DFT results

Formula, Space group, System, Method, Result
LiBC₄N₄, P4̄3m, -, PBEsol, Hill shear modulus 5.47 GPa; E_Hill 15.44 GPa; second-order elastic constant C11 33.01 GPa; second-order elastic constant C12 26.97 GPa; second-order elastic constant C44 8.14 GPa
Cd₄SSe₂Te, P4/mmm, -, MACE-MPA-0 (machine-learned potential), Hill shear modulus 22.52 GPa; E_Hill 58.35 GPa; second-order elastic constant C11 78.49 GPa; second-order elastic constant C12 35.17 GPa; second-order elastic constant C13 31.32 GPa; second-order elastic constant C33 75.19 GPa
Ni₂MnSb, Pm3̄m, -, PET-OMat-S (machine-learned potential), Hill shear modulus 26.40 GPa; E_Hill 73.82 GPa; highest Γ-point phonon frequency of the simulation cell 242.5 cm-1; ΔE vs. Fm3̄m order 117.6 meV atom⁻¹; isotropic Poisson ratio (VRH) 0.398; isotropic aggregate VP 4.287 km s⁻¹
Ca₂RhPt₃, R3̄m, -, MACE-MPA-0 (machine-learned potential), Hill shear modulus 55.78 GPa; E_Hill 145.2 GPa; second-order elastic constant C11 199.7 GPa; second-order elastic constant C12 83.31 GPa; second-order elastic constant C13 79.38 GPa; second-order elastic constant C33 215.7 GPa
Ga₃As₂Se, P3̄m1, -, SevenNet-l3i5 (machine-learned potential), Hill shear modulus 19.83 GPa; E_Hill 53.70 GPa; second-order elastic constant C11 84.07 GPa; second-order elastic constant C12 49.12 GPa; second-order elastic constant C13 48.91 GPa; second-order elastic constant C33 90.95 GPa
CaAgAuSiTe₃Se, P1, -, PET-OMat-S (machine-learned potential), Hill shear modulus 6.43 GPa; E_Hill 16.99 GPa; isotropic Poisson ratio (VRH) 0.320; isotropic aggregate VP 2.076 km s⁻¹; polycrystalline transverse sound velocity 1.067 km s⁻¹; θD from the mean sound velocity 113.7 K
LiYO₂, P4/nmm, -, rev-vdW-DF2, Hill shear modulus 31.73 GPa; E_Hill 87.30 GPa; second-order elastic constant C11 230.8 GPa; second-order elastic constant C12 57.26 GPa; second-order elastic constant C13 60.62 GPa
SrGeF₆, R3̄m, -, PET-MAD-S 1.6 (machine-learned potential), Hill shear modulus 25.94 GPa; E_Hill 68.84 GPa; second-order elastic constant C11 94.32 GPa; second-order elastic constant C12 59.71 GPa; second-order elastic constant C13 36.32 GPa; second-order elastic constant C33 146.1 GPa
Mg₃BN₃, P4/mmm, -, SOGGA11, Hill shear modulus 42.40 GPa; E_Hill 113.4 GPa; second-order elastic constant C11 259.9 GPa; second-order elastic constant C12 31.95 GPa; second-order elastic constant C13 51.60 GPa; second-order elastic constant C33 258.9 GPa
GaAl2B2Sb5, R3m, -, PET-MAD-S 1.6 (machine-learned potential), Hill shear modulus 38.69 GPa; E_Hill 96.43 GPa; second-order elastic constant C11 114.0 GPa; second-order elastic constant C12 34.09 GPa; second-order elastic constant C13 32.42 GPa; second-order elastic constant C33 147.0 GPa
BaCo₂O₃, Cmmm, -, PET-OMat-S (machine-learned potential), Hill shear modulus 40.36 GPa; E_Hill 104.4 GPa; isotropic Poisson ratio (VRH) 0.293; isotropic aggregate VP 5.045 km s⁻¹; polycrystalline transverse sound velocity 2.727 km s⁻¹; θD from the mean sound velocity 363.7 K
BeZn₃TeS₃, Imm2, "Cm chemical order, 42% hetero-pairs", PET-MAD-S 1.6 (machine-learned potential), Hill shear modulus 35.78 GPa; E_Hill 91.54 GPa; highest Γ-point phonon frequency of the simulation cell 540.5 cm-1; ΔE vs. R3m order 12.06 meV atom⁻¹; isotropic Poisson ratio (VRH) 0.279; isotropic aggregate VP 5.161 km s⁻¹